Simulation summary

InCu₂ (space group C2/c, No. 15), +2.4% (010) biaxial strain, out-of-plane dimension fixed
functional: r²SCAN
mean distance to the closest neighbouring atom: 2.675 angstrom
distance from indium to the closest atom in its first coordination shell: 2.699 angstrom
maximum first-shell bond length around indium: 2.981 angstrom

NiPt₂W (space group I4/mmm, No. 139), at the lattice parameters of TaPt₂Ni
functional: r²SCAN
mean distance to the closest neighbouring atom: 2.725 angstrom
mean W-site bond distance (CN = 12): 2.736 angstrom

IrMo₃Zr₂ (space group R-3m, No. 166), +3% shear deformation between [11-20] and [1-100]
functional: r²SCAN
mean distance to the closest neighbouring atom: 2.746 angstrom
distance from zirconium to the closest atom in its first coordination shell: 3.009 angstrom
maximum first-shell bond length around zirconium: 3.452 angstrom

zinc-blende SiGe, +1.5% (111) biaxial strain, out-of-plane dimension fixed
functional: r²SCAN
mean distance to the closest neighbouring atom: 2.411 angstrom
distance from germanium to the closest atom in its first coordination shell: 2.411 angstrom
maximum first-shell bond length around germanium: 2.429 angstrom

SnIn₅Ni₆ (space group R32, No. 155), +1.5% shear deformation between [0001] and [1-100]
functional: r²SCAN
mean distance to the closest neighbouring atom: 2.555 angstrom
distance from tin to the closest atom in its first coordination shell: 2.569 angstrom
maximum first-shell bond length around tin: 2.596 angstrom

strontium zinc oxide (SrZnO₂) (space group Cmcm, No. 63), at the lattice parameters of BaZnO₂
functional: HSE
mean distance to the closest neighbouring atom: 2.199 angstrom
mean Sr-site bond distance (CN = 6): 2.719 angstrom

Pt3Cd2Cu (space group P-3m1), on the lattice of Pt3Ag2Cu
functional: r²SCAN
mean distance to the closest neighbouring atom: 2.695 angstrom
mean Cd-site bond distance (CN = 12): 2.826 angstrom

Al₃PdSr (space group I4mm, No. 107), +1.12% shear deformation between [001] and [110]
functional: r²SCAN
mean distance to the closest neighbouring atom: 2.687 angstrom
distance from aluminum to the closest atom in its first coordination shell: 2.537 angstrom
maximum first-shell bond length around aluminum: 3.089 angstrom

bulk Janus 3R-MoSSe, +1.5% (0001) biaxial strain, out-of-plane dimension fixed
functional: r²SCAN+D3(BJ)
mean distance to the closest neighbouring atom: 2.458 angstrom
distance from selenium to the closest atom in its first coordination shell: 2.531 angstrom
maximum first-shell bond length around selenium: 2.531 angstrom

AlNiCaSi₂ (space group I-4m2, No. 119), at the lattice parameters of CaPdAlSi₂
functional: r²SCAN
mean distance to the closest neighbouring atom: 2.602 angstrom
mean Ni-site bond distance (CN = 4): 2.477 angstrom

Cu₂LaMgGe₂ (space group P-3m1, No. 164), at the lattice parameters of MgLaPd₂Ge₂
functional: r²SCAN
mean distance to the closest neighbouring atom: 2.691 angstrom
mean Cu-site bond distance (CN = 7): 2.686 angstrom

Zn₃CdMgS₅ (space group R3m, No. 160), +2% strain along the [1-100] axis, no transverse cell relaxation
functional: GGA-PBEsol
mean distance to the closest neighbouring atom: 2.362 angstrom
distance from sulfur to the closest atom in its first coordination shell: 2.320 angstrom
maximum first-shell bond length around sulfur: 2.523 angstrom

W2PtPd3 (space group Pmm2), on the lattice of Nb2PtPd3
functional: GGA-PBEsol
mean distance to the closest neighbouring atom: 2.747 angstrom
mean W-site bond distance (CN = 12): 2.784 angstrom

AlPrSe₂ (space group Pm, No. 6), at the lattice parameters of PrGaSe₂
functional: GGA-PBEsol
mean distance to the closest neighbouring atom: 2.621 angstrom
mean Al-site bond distance (CN = 3): 2.567 angstrom

InZnAgLi (space group F-43m, No. 216), at the lattice parameters of PdAgZnIn
functional: r²SCAN
mean distance to the closest neighbouring atom: 2.783 angstrom
mean Li-site bond distance (CN = 8): 2.783 angstrom

TiTa3C2P2 (space group P3m1), on the lattice of TiV3C2P2
functional: r²SCAN
mean distance to the closest neighbouring atom: 2.176 angstrom
mean Ta-site bond distance (CN = 3): 2.124 angstrom

Tl2VF6 (space group Fm-3m), +1.6% uniaxial strain along [111], other dimensions held
functional: GGA-PBEsol
mean distance to the closest neighbouring atom: 2.107 angstrom
distance from thallium to the closest atom in its first coordination shell: 3.017 angstrom
maximum first-shell bond length around thallium: 3.051 angstrom

Ni₃Ge (space group P6₃/mmc, No. 194), at the lattice parameters of Ni₃Sn
functional: r²SCAN
mean distance to the closest neighbouring atom: 2.590 angstrom
mean Ge-site bond distance (CN = 12): 2.609 angstrom

Ti₄N₄At₃Br (space group Fmm2, No. 42), at the lattice parameters of Hf₄N₄At₃Br
functional: r²SCAN+D3(BJ)
mean distance to the closest neighbouring atom: 2.339 angstrom
mean Ti-site bond distance (CN = 4): 2.067 angstrom

Al₂In₂P₃Sb (space group Cm, No. 8), at the lattice parameters of In₂Al₂As₃Sb
functional: r²SCAN
mean distance to the closest neighbouring atom: 2.513 angstrom
mean P-site bond distance (CN = 4): 2.556 angstrom

Zn₄AgIrSi₂ (space group P-6m2, No. 187), at the lattice parameters of IrRhZn₄Si₂
functional: GGA-PBEsol
mean distance to the closest neighbouring atom: 2.471 angstrom
mean Ag-site bond distance (CN = 11): 2.635 angstrom

B2 CoTi, +6.75% shear deformation between [001] and [110]
functional: r²SCAN
mean distance to the closest neighbouring atom: 2.505 angstrom
distance from cobalt to the closest atom in its first coordination shell: 2.505 angstrom
maximum first-shell bond length around cobalt: 2.669 angstrom

Al₂TiHf (space group P4/mmm, No. 123), +1.5% shear deformation between [001] and [110]
functional: r²SCAN
mean distance to the closest neighbouring atom: 2.896 angstrom
distance from titanium to the closest atom in its first coordination shell: 2.896 angstrom
maximum first-shell bond length around titanium: 2.927 angstrom

Zr3PtRh2Zn3 (space group P-62m), on the lattice of Zr3PtNi2Zn3
functional: GGA-PBEsol
mean distance to the closest neighbouring atom: 2.594 angstrom
mean Rh-site bond distance (CN = 9): 2.665 angstrom